Task: estimate the r²SCAN+rVV10 result for the reaction F* + H* → HF(g) (recombinative desorption) at neighbouring atoms of two dimers in one row (Ge-F and Ge-H) on otherwise hydrogen-covered germanium (001)-(2×1) surface (2.56 nm² slab cell) (remark: not checked against measurements).
Answer: ΔE_rxn (separated products) 2.05 eV, reaction energy ΔE before by-product desorption, products adsorbed 1.67 eV and energy of desorption of the gaseous product 0.38 eV

Task: estimate the rev-vdW-DF2 result for the dissociation of adsorbed H2O2 into 2 adsorbed OH on Rh(111) with 9.9 preadsorbed CO per nm² (simulation cell of 1.01 nm² in the surface plane) (remark: not checked against measurements).
Answer: energy of reaction with all species adsorbed separately -2.16 eV

Q: What does optB88-vdW//rev-vdW-DF2 give for *CH3F → *CH3 + *F over Ir(100) (remark: not checked against measurements)?
A: The energy of reaction with all species adsorbed separately is -0.71 eV.

Task: estimate the r²SCAN+rVV10 result for the etch step *ReBr3 + *Br → ReBr4(g) (the Re is an adatom, and takes Br from the terrace) on Re(0001) with a terrace Br density of 3.8 per nm² (lateral cell area of 1.05 nm²) (remark: not checked against measurements; other bonds change too).
Answer: E_rxn to the adsorbed product state 0.10 eV